DFT results

compound	symmetry	system	functional	remark	result
Ni8Pt2Ge	C2/m	-	r2SCAN	-	field gradient Vzz (Pt) 4.11 ×10²¹ V/m²; field gradient's asymmetry (Pt) 0.89
Li2CeP2	P-3m1	n-type carriers	HSE06 with spin–orbit coupling	The electrons are so heavy that they may hop rather than move in bands, which the calculation assumes	Seebeck coefficient at 600 K (doping 1e+18 per cm³) -847 μV/K; Seebeck coefficient at 600 K (doping 1e+19 per cm³) -648 μV/K; Seebeck coefficient at 600 K (doping 1e+20 per cm³) -451 μV/K; Seebeck coefficient at 600 K (doping 1e+21 per cm³) -257 μV/K
Ca8IrIn2	C2/m	193Ir Mössbauer spectrum	r2SCAN	-	quadrupole splitting (Ir) -2.09 mm/s; field gradient Vzz (Ir) -12.5 ×10²¹ V/m²; field gradient's asymmetry (Ir) 0.72
Y2AuZn4Al3	P-4m2	gold-197 Mössbauer spectra	r2SCAN	-	quadrupole splitting (Au) -0.77 mm/s; field gradient Vzz (Au) -7.24 ×10²¹ V/m²; field gradient's asymmetry (Au) 0.00
rhombohedral Sb2Se3	R-3m	-	r2SCAN with spin–orbit coupling	The undoped crystal's own electrons and holes change the coefficient by 10 μV/K or more up to 10¹⁸ per cm³ at 300 K, up to 10¹⁹ at 600 K and up to 10²⁰ at 900 K, and the second set's often at heavier doping and lower temperature too. Those values hang on the gap, and on giving electrons and holes the same relaxation time. r2SCAN usually makes a gap too narrow. HSE06 gives these bands a gap of 0.19 eV	undoped Seebeck coefficient (600 K) 3 μV/K; undoped Seebeck coefficient (900 K) 24 μV/K
MgHg4S5	I-4m2	-	HSE06 with spin–orbit coupling	-	undoped conductivity over relaxation time (a, 600 K) 0.00058 ×10¹⁸ per Ω m s; undoped conductivity over relaxation time (a, 900 K) 0.022 ×10¹⁸ per Ω m s; undoped conductivity over relaxation time (c, 600 K) 0.00044 ×10¹⁸ per Ω m s; undoped conductivity over relaxation time (c, 900 K) 0.016 ×10¹⁸ per Ω m s
CuAuF4	P-1	-	r2SCAN	-	field gradient Vzz (Au) 9.12 ×10²¹ V/m²; field gradient's asymmetry (Au) 0.83; quadrupole coupling size (Au) 121 MHz; highest NQR line (Au) 66.9 MHz
RbAuSe3	C2/c	197Au Mössbauer spectrum	r2SCAN+rVV10	-	quadrupole splitting (Au) -5.05 mm/s; field gradient Vzz (Au) -47.6 ×10²¹ V/m²; field gradient's asymmetry (Au) 0.02
Mg2TaVO6	R3	-	r2SCAN with spin–orbit coupling	-	orbital moments (spins along [−0.02 1 0.01], V) -0.039 μB; orbital moments (spins along [1 0.51 0.05], V) -0.040 μB
LiPb2CeSe4	P2/m	-	r2SCAN+rVV10	-	electrons per atom (filled shells, Pb 6s) 2.0; band centre from the valence band top (filled shells, Pb 6s) -7.79 eV; electrons per atom (filled shells, Pb 6p) 1.5; electrons per atom (filled shells, Ce 5d) 1.8; electrons per atom (filled shells, Ce 4f) 1.3; band centre from the valence band top (filled shells, Ce 4f) -0.19 eV
Li4IrTcO6	C2	-	r2SCAN	-	field gradient Vzz (Ir) -26.7 ×10²¹ V/m²; field gradient's asymmetry (Ir) 0.22; quadrupole coupling size (Ir) 527 MHz; highest NQR line (Ir) 265 MHz
SrHgZn2F8	I-4	-	r2SCAN	-	field gradient Vzz (Hg) -1.38 ×10²¹ V/m²; field gradient's asymmetry (Hg) 0.00
Ti3MnN	Cmcm	-	r2SCAN with spin–orbit coupling	-	orbital moments (spins along [1 0.35 0], Mn) 0.007 μB; orbital moments (spins along [1 −0.21 0], Mn) 0.009 μB
Fe2Co2NiIrAl2	P-4m2	-	r2SCAN with spin–orbit coupling	-	orbital moments (spins along c, Fe) 0.065 μB; orbital moments (spins along c, Ir) 0.060 μB; orbital moments (spins along c, Al) -0.003 μB; orbital moments (spins along [110], Fe) 0.061 μB; orbital moments (spins along [110], Ni) 0.039 μB
FeCo5In4	P4/mmm	-	r2SCAN with spin–orbit coupling	-	magnetic anisotropy constant -0.051 MJ/m³; magnetic anisotropy energy -0.0075 meV per magnetic atom
Cr3TeO8	P63mc	-	r2SCAN with spin–orbit coupling	-	magnetic anisotropy energy -0.080 meV per magnetic atom
Zn3BeO4	Pmn21	Be_i center	r2SCAN with HSE06 band edges	further charges may be stable	transition level above valence band (+1/0) 3.43 eV
SbTe3O8	Ia-3	-	r2SCAN	-	electrons per atom (filled shells, Te 5p) 1.9; band centre from the valence band top (filled shells, Te 5p) -6.42 eV; electrons per atom (filled shells, O 2p) 4.8; band centre from the valence band top (filled shells, O 2p) -4.95 eV
KHg(BC3N3)(CN)	P21/c	-	r2SCAN	-	quadrupole coupling size (Hg) 891 MHz; highest NQR line (Hg) 446 MHz; field gradient Vzz (B) -0.25 ×10²¹ V/m²; field gradient's asymmetry (B) 0.24; quadrupole coupling size (B) 0.247 MHz; highest NQR line (B) 0.125 MHz
NiMnTeS	R3m	-	r2SCAN with spin–orbit coupling	-	orbital moments (spins along a, Te) 0.014 μB; orbital moments (spins along a, S) -0.006 μB
melt-quenched amorphous Zr18.18Al18.18O63.64	-	Cr_Al center, mean over sites	HSE06	this method missed its lab check; a learned potential made the glass	vertical level above valence band (charge +2 to +1) 2.33 eV; vertical level below conduction band (charge +2 to +1) 3.07 eV; vertical level above valence band (charge +1 to 0) 3.12 eV; vertical level below conduction band (charge +1 to 0) 2.15 eV; vertical level above valence band (charge 0 to +1) 0.30 eV; vertical level below conduction band (charge 0 to +1) 4.97 eV
BaTe2F10	C2/c	La_Ba center	r2SCAN+rVV10 with HSE06 band edges	-	transition level above valence band (+1/-1) 4.42 eV; transition level below conduction band (+1/-1) 2.13 eV
epsilon-InSe	-	hole transport	HSE06 with spin–orbit coupling	-	Seebeck coefficient at 300 K (doping 1e+21 per cm³) 24 μV/K
TiAuGaAl	Pmmm	-	r2SCAN	-	field gradient Vzz (Au) 19.9 ×10²¹ V/m²; field gradient's asymmetry (Au) 0.42